Within LAK on r²SCAN geometries, an H atom (of a hydroxyl; nearest O at 0.991 and 1.68 Å; its O has Ga at 1.92 Å (which has 5 O), Ga at 2.04 Å (5 O), In at 2.55 Å (6 O)) at interstitial H (charge -1; as a hydroxyl; nearest metals Ga at 2.4 Å, Ga at 2.5 Å, In at 2.6 Å, Ga at 2.7 Å and In at 2.9 Å) in amorphous In-Ga-Zn-O (In:Ga:Zn = 1:4:1) (remark: such values missed their lab check, which had only other elements; a learned potential made the glass; metals trap two of the electrons, and in HSE06 such forms are almost never as stable as charge +1; includes a lasting rearrangement of the glass) is found to have a quadrupole coupling C_Q of ²H of 0.204 MHz and a field-gradient asymmetry η of 0.06.